Within LDA (VWN), NaBaIn$_2$GaP$_4$ [No. 111] (remark: doubtful: it includes the strain energy of another functional's geometry) is found to have an E$_{mix}$ (ref. NaBaIn$_3$P$_4$ and NaBaGa$_3$P$_4$, both P$\bar{4}$3m) of -14.87 meV atom⁻¹.